Simulation summary

Q: What does r2SCAN+rVV10 give for CaP2Sr2 (space group Cmc2_1)?
A: The E_f is -1.29 eV atom⁻¹.

Q: What does r2SCAN+U give for Ge2MnO6 (space group P4_2/mnm)?
A: The E_f is -1.89 eV atom⁻¹.

Q: What does r2SCAN give for AlB4Co (space group Cmmm) (no spin)?
A: The E_f is 0.04 eV atom⁻¹.

Q: What does r2SCANh give for CdGeSeSn3Te4 (space group P3m1)?
A: The E_f is -0.28 eV atom⁻¹.

Q: What does HSE06+D3 give for wurtzite-stannite Ag2HgS4Sn?
A: The E_f is -0.30 eV atom⁻¹.

Task: estimate the r2SCAN result for Sn4Tl (space group P-3m1).
Answer: E_f 0.12 eV atom⁻¹

Q: What does r2SCAN give for Hf5N4 (space group I4/m)?
A: The E_f is -1.74 eV atom⁻¹.

Q: What does r2SCAN give for GePaRh (space group Pnma)?
A: The E_f is -0.88 eV atom⁻¹.

Q: What does r2SCAN give for BeGePt (space group F-43m)?
A: The E_f is -0.35 eV atom⁻¹.

Q: What does HSE06 give for As4K6Mg3S16 (space group I-43d)?
A: The E_f is -0.89 eV atom⁻¹.

Task: estimate the r2SCAN+rVV10 result for Os4Se5Te3 (space group Pm).
Answer: E_f -0.19 eV atom⁻¹

Task: estimate the r2SCAN+rVV10 result for LaSbTe (space group P4/nmm).
Answer: E_f -1.49 eV atom⁻¹

Task: estimate the r2SCAN result for K2NaO8TlZn6 (space group P2_1).
Answer: E_f -1.47 eV atom⁻¹

Task: estimate the PBEsol result for La2Mo2O12TlV (space group C2/c).
Answer: E_f -2.52 eV atom⁻¹

Q: What does r2SCAN+rVV10 give for As4BrPr3Sr2 (space group R-3m)?
A: The E_f is -1.79 eV atom⁻¹.

Task: estimate the r2SCAN result for F4Na2Zn (space group Pbam).
Answer: E_f -2.83 eV atom⁻¹

Task: estimate the r2SCAN+rVV10 result for SnTa2O6 (space group C2/c).
Answer: E_f -2.80 eV atom⁻¹

Q: What does r2SCAN give for GaLuMn (space group Pnma)?
A: The E_f is -0.48 eV atom⁻¹.

Task: estimate the r2SCAN+rVV10 result for DySbZr (space group I4/mmm).
Answer: E_f -0.95 eV atom⁻¹

Q: What does r2SCAN give for half-Heusler NiPbTi?
A: The E_f is -0.30 eV atom⁻¹.

Task: estimate the PBEsol result for Al8Hf6Ta3Ti3W (space group Cmm2).
Answer: E_f -0.32 eV atom⁻¹

Task: estimate the r2SCAN result for AgLiSb (space group F-43m).
Answer: E_f -0.30 eV atom⁻¹

Task: estimate the r2SCAN+U result for O12TeW3 (space group R-3).
Answer: E_f -1.89 eV atom⁻¹

Q: What does r2SCAN give for Cs3YSb2 (space group Ibam)?
A: The E_f is -0.84 eV atom⁻¹.

Task: estimate the r2SCAN+rVV10 result for wurtzite-derived Mg2SbN3 (space group Cmc21).
Answer: E_f -0.58 eV atom⁻¹

Task: estimate the r2SCAN result for HgNaRbSnTe4 (space group I-4).
Answer: E_f -0.62 eV atom⁻¹

Q: What does r2SCAN+rVV10 give for AlGe3O8 (space group Cmmm)?
A: The E_f is -2.05 eV atom⁻¹.

Q: What does r2SCAN give for O3SZr2 (space group Pcca)?
A: The E_f is -3.23 eV atom⁻¹.

Q: What does r2SCAN give for KCrF3 (space group Pnma)?
A: The E_f is -2.88 eV atom⁻¹.

Q: What does r2SCAN give for BaBi7O (space group P-3m1)?
A: The E_f is -0.57 eV atom⁻¹.

Q: What does r2SCAN give for Nb2Ti (space group P-3m1)?
A: The E_f is 0.01 eV atom⁻¹.

Task: estimate the r2SCAN+rVV10 result for CsTaTe3 (space group P6_3/mmc).
Answer: E_f -0.74 eV atom⁻¹